DFT results

Within GFN1-xTB (tight binding), V_{Ge}[0] (site 1 of 4) in C2 Ge3 (I-4m2, tetragonal) (supercell of 50 atoms) is found to have a density of states within about 0.4 eV of the Fermi level of 0.160 states/eV per atom.

Within DFT-PBEsol, V_{Zn}[0] in Ag2 As1 S4 Zn1 (I-4, tetragonal) (supercell of 32 atoms) is found to have a density of states within about 0.4 eV of the Fermi level of 0.283 states/eV per atom.

Within HISS, the (100) face of CoPdNi intermetallic (C2/m, monoclinic) (10.6-Å-thick slab) (remark: doubtful: it includes the strain energy of another functional's geometry) is found to have a surface energy of 1.32 J/m2.

Within HISS, a sheet of SrBiSe2F (remark: doubtful: the cell's symmetry or starting geometry may have kept it from a lower structure) is found to have an electron affinity of 4.35 eV.

Within DFT-PBEsol, Ca2RhIr3Sn4 intermetallic (P-4m2, tetragonal) is found to have a density of states within about 0.4 eV of the Fermi level of 0.490 states/eV per atom.

Pd5Sn2 intermetallic (Ibam, orthorhombic) was studied in DFT-PBEsol, where its formation energy equals -0.53 eV/atom.

Within r²SCAN+SOC, Sn_{Si} in titanium disilicide (TiSi2) (P3_212, trigonal) (1-in-18 replacement) is found to have a density of states within about 0.4 eV of the Fermi level of 0.390 states/eV per atom.

Within PBEsol+DMFT, H_{i}[0] in NbMnAu2 intermetallic (P4/mmm, tetragonal) (supercell of 32 atoms) is found to have a largest lasting moment of a d shell in the paramagnet of 3.695 μB and a largest instantaneous moment of a d shell of 3.806 μB.

Within DFT-PBEsol, Rh_{Ir} in CuNiIrS4 (copper nickel iridium sulfide) (Imma, orthorhombic) (1-in-4 replacement) is found to have a density of states within about 0.4 eV of the Fermi level of 0.506 states/eV per atom.

La3AgO6 (lanthanum silver oxide) (P2/m, monoclinic) was studied in mBEEF, where its computed widest gap near the Fermi level equals 2.149 eV and its computed gap between filled and empty levels equals 1.552 eV.

CsNa2H3 (Immm) was studied in BLYP+SOC, where its hole mass (harmonic mean over directions) equals 1.182 m_e.

Ba2 S3 Se1 V1 (P2_1, monoclinic) was studied in PET-OMat-S (machine-learned potential), where its bulk modulus equals 25 GPa.